{"formula": "ordered AlSb₀.₅As₀.₅", "sg": "P4̄m2, No. 115", "xc": "revPBE+D3(BJ)", "remark": "doubtful: it includes the strain energy of another functional's geometry", "energy of mixing from AlSb and AlAs in the F-43m structure [meV/atom]": 31.76}